Computed values

Compound & Space group & System & Theory & Remark & Result \\
\hline
formation of SiIOC(CH₃)(CHC(CH₃)(O))* and I* from SiI₂OC(CH₃)(CHC(CH₃)(O))* on the IrSi(011) surface terminated by Si atoms (axes chosen so that b < a < c) & - & - & harmonic transition-state theory on r2SCAN+rVV10//rev-vdW-DF2 & the same calculation in rev-vdW-DF2 missed its lab check on barriers & log10 of the forward rate constant in s⁻¹ (200 °C) 10.7; log10 of the forward rate constant in s⁻¹ (300 °C) 11.1; log10 of the forward rate constant in s⁻¹ (400 °C) 11.4; log10 of the backward rate constant in s⁻¹ (300 °C, per site at unit coverages) 3.5 \\
Y2Ru3Ge5 & Ibam & r2SCAN structure, axes c < a < b & PBEsol + Boltzmann transport with a constant mean free path & the same calculation in r2SCAN missed its lab check; the mean Hall coefficient's sign depends on the scattering that is assumed; so anisotropic that a polycrystal's value can lie far from the mean & ordinary weak-field Hall coefficient at 295 K (negative if electron-like) (field along a) -25.5 ×10⁻¹⁰ m³/C; ordinary weak-field Hall coefficient at 295 K (negative if electron-like) (field along b) 12.4 ×10⁻¹⁰ m³/C; ordinary weak-field Hall coefficient at 295 K (negative if electron-like) (field along c) 7.71 ×10⁻¹⁰ m³/C; ordinary weak-field Hall coefficient at 295 K (negative if electron-like) (averaged over directions) -1.81 ×10⁻¹⁰ m³/C \\
clean Cu(111) single-crystal surface & - & ordered monolayer of the thiol C18H38S (R-SH → RS* + ½ H2, R = octadecyl), 4.55 × 10¹⁴ molecules/cm², 1 per cell & BEEF-vdW on rev-vdW-DF2 geometries & not checked against measurements; without the metal adatoms that real thiolates bind & reaction energy per molecule (from the uncoated surface and the gas, negative if favourable) -1.84 eV \\
the first intermediate in the aqueous cleavage of the Hf-N bond of Hf(OH)3-NH2 (a cluster model of the oxidised surface of a nitride of Hf) by H2O2 (keeping its O-O bond) & - & 3 further explicit waters, etchant at 1 mol/L, a path on which the metal first binds the new group; at this point: with the bond whole and a new group other than water on the metal & B3LYP-D4/C-PCM & - & Hf-N distance (bond to the leaving group) 2.395 Å \\
reaction HI* + O* → OH* + I* on Si-terminated hexagonal MoSi2(10-11) & - & - & harmonic transition-state theory on r2SCAN+rVV10//rev-vdW-DF2 & the same calculation in rev-vdW-DF2 missed its lab check on barriers; the surface itself rearranges & log10 of the backward rate constant in s⁻¹ (300 °C, per site at unit coverages) -0.8 \\
amorphous In-Ga-Zn oxide (In:Ga:Zn = 1:1:2) & - & O atom (bonded to 2 Ga and 1 Zn; 2.22 Å from the defect) at an O vacancy (charge +2; the missing O was bonded to 2 Ga and 1 Zn; nearest metals Ga at 2.1 Å, Zn at 2.4 Å, Zn at 3.1 Å, Ga at 3.2 Å and Zn at 3.5 Å) & DFT-r2SCAN & not checked against measurements; a learned potential made the glass; without the cell's charged background, about 0.2 eV higher per unit of positive charge; with the core hole its sign may differ & initial-state O 1s binding-energy shift (relative to its element's mean in the defect-free film) 0.58 eV; initial-state O 1s binding-energy shift (relative to the same atom without the defect) 0.10 eV \\
LaOsSi3 & I4mm & r2SCAN structure & HSE06 + Boltzmann transport with a constant mean free path & the same calculation in r2SCAN missed its lab check & apparent carrier density from the size of the mean Hall coefficient at 295 K 4.69 ×10²² cm⁻³; Hall mobility at 295 K per nm of mean free path 0.738 cm²/(V s) \\
neutral Sc atom interacting with a neutral Rb atom in vacuum & - & lowest electronic state found, positive when Rb carries the partial positive charge & scalar-relativistic r2SCAN & - & dipole moment (0.6 Å apart) 2.68 D; dipole moment (0.7 Å apart) 1.96 D; dipole moment (0.8 Å apart) 0.79 D; dipole moment (0.9 Å apart) 0.99 D; dipole moment (1 Å apart) 0.56 D; dipole moment (1.1 Å apart) 0.32 D \\
reaction Co(iPr-amd)2* → Co(iPr-amd)* + iPr-amd* on Al/Co-terminated CoAl(110) & - & iPr-amd: N,N'-diisopropylacetamidinate & harmonic transition-state theory on optB88-vdW//rev-vdW-DF2 & the same calculation in rev-vdW-DF2 missed its lab check on barriers; the saddle has no imaginary mode on a rigid slab; the program warned about an electronic state; DFT didn't follow the whole path & log10 of the reaction probability per collision from the gas (300 °C) 0.0 \\
wurtzite indium nitride & - & Bᵢ, chemical potentials referenced to the elemental phases & r2SCAN with HSE06 band edges & an unsure finite-size correction; a lower state may be missing; not checked against measurements & formation energy with Fermi level in mid gap -1.52 eV; most stable charge with Fermi level in mid gap 3 e \\
AlCl adsorbed on Mo(110) & - & A = 1.12 nm² & optB88-vdW//rev-vdW-DF2 & not checked against measurements; lies above a mixture of thinner and denser layers in rev-vdW-DF2 & mean adsorption energy per adsorbate (negative if bound) (3.6 per nm²) -2.81 eV \\
aqueous cleavage of the Si-N bond of SiF3-NHSiH3 (a cluster model of silicon nitride) by NH2OH (by its O) & - & microsolvated by 3 extra waters, 1 mol/L etchant, associative route, not the most favorable path found & ωB97M-V/SMD//B3LYP-D4 & this method missed its lab check; rough, as a constrained structure stands in for a saddle; ωB97M-V's Si-N barriers are far below those from measured etch rates & Gibbs energy barrier at 25 °C (largest rise from the reactants or any minimum reached first) 46.4 kJ/mol \\
polar Pca2₁ phase of Hf₀.₅Zr₀.₅O₂ with 18.8 cat.% Ge & - & σ = 0, Hf₁₃Zr₁₃Ge₆O₆₄ SQS (one configuration), lowest path found for P reversal of 32 f.u., no constraint on the path & DFT (LDA) & not checked against measurements; the polar phase is strongly distorted & switching barrier 100.9 meV per formula unit \\
amorphous SiO2 with 4.1 OH per nm² & - & surface O atom (bonded to Si, and to Si of the adsorbate; 0.3 Å below the adsorbate-free surface's top heavy atom; one of 2 alike) beside the adsorbed product of the step O-H* + O-SiHCl2* → (O)2SiHCl* + HCl (earlier: SiHCl3 binds at O-H and loses Cl as HCl), coverage 0.69 per nm² & PBEsol ΔSCF on r2SCAN+rVV10 geometries & its lab check passed, but had no case like this; one small patch, and a learned potential made the glass; the surface is metastable, as it has a lower form; the product may have lower forms & core-level O 1s binding energy (from the vacuum level of the adsorbate-free surface, calibrated to one measured line) 538.37 eV; core-level O 1s binding-energy shift (relative to the substrate's own line) 0.21 eV \\
gas-phase oxidative addition Ru(acac)2(CO) + H2 → RuH2(acac)2(CO) & - & acac: acetylacetonate & PBE0-D3(BJ)//ωB97X-D3(BJ) & the same calculation in ωB97M-V missed its lab check on transition metals' reaction enthalpies; a species has a lower, rearranged form & reaction enthalpy at 298 K 25.4 kJ/mol \\
amorphous Al₂O₃ with 7.2 OH per 100 Å² of surface & - & reaction [C6H5N]H* + HfCl4 → [C6H5N]HfCl3* + HCl at a full inhibitor layer of aniline (bound by aniline + OH* → C6H6N* + H2O; 4.5 per nm²), less one molecule per cell,, surface cell area 1.11 nm², p = 10 Pa & transition-state theory on r2SCAN+rVV10 & not checked against measurements; one patch of a glass that a learned potential made; the slab has a lower form; with estimated vibrations & log10 of the prefactor of the reaction from the adsorbed state in s⁻¹ (250 °C) 13.1; log10 of the rate constant of the reaction from the adsorbed state in s⁻¹ (250 °C) -3.4 \\
gas-phase reaction cyclo[C(O)CH2CHCHCHCHCHCH] → cyclo[C(O)CHCHCHCHCHCHCH] + H & - & - & a collision-limit estimate on ωB97M-V//PBE0-D3(BJ) with Lindemann falloff & not checked against measurements; a species has a lower, rearranged form & log10 of an upper bound on the rate constant in s⁻¹ (300 °C, in 100 Pa of N2) -16.9 \\
rutile TiO₂ & - & (101)-oriented film under -0.5% biaxial strain, space group P21/c & G0W0@PBEsol on r2SCAN+rVV10 geometries & not checked against measurements & calculated band gap 3.55 eV \\
hexagonal vanadium disilicide & P6₂22, hexagonal & Vac_V & DFT-r2SCAN & - & relaxation volume (243-site supercell) -2.0 Å³; distance from the vacant site to the nearest Si atom 2.40 Å \\
cubic cobalt & Fm3̄m, cubic & self-supporting film (orientation (111), thickness 1.2 nm), d = 6 ML, current parallel to [12̄1], T = 300 K & r2SCAN on rescaled PBEsol geometries & not checked against measurements & ballistic conductance per width 17.7 G₀/nm; ballistic conductance per cross-sectional area 1.13 ×10¹⁵ S/m²; ratio to the bulk's ballistic conductance per area 0.891; ratio to the bulk's conductivity (at the same constant relaxation time) 0.882; share of the ballistic conductance in the majority spin channel 48 % \\
gas-phase dissociation B(NMe2)⁺ → B⁺ + NMe2 & - & - & ωB97M-V//ωB97X-D3(BJ) & not checked against measurements & dissociation energy at 0 K 5.07 eV \\
a free-standing (010) film of 6 cation layers cut from polar orthorhombic (Pca21) ZrO2 & - & polar axis c, with 2 NH3 taken up on each face per 27 Å² cell & r2SCAN+rVV10 & not checked against measurements & effective coordination number in cation layer 1 (counted from the surface, mean of both faces) 6.7; effective coordination number in cation layer 2 (counted from the surface, mean of both faces) 6.8; effective coordination number in cation layer 3 (counted from the surface, mean of both faces) 6.8 \\
gas-phase ion-pair formation e⁻ + Ta(NtBu)(NEtMe)3 → Ta(NEtMe)3⁺ + NtBu⁻ + e⁻ & - & - & PBE0-D3(BJ)//ωB97X-D3(BJ) & not checked against measurements & thermochemical threshold energy at 0 K 10.61 eV \\
wurtzite BeO with Zn on 8.33% of the cation sites & - & stress-free, one quasi-random Be44Zn4O48 cell & DFT-PBEsol & not checked against measurements & lattice constant a 2.740 Å; lattice constant c 4.443 Å \\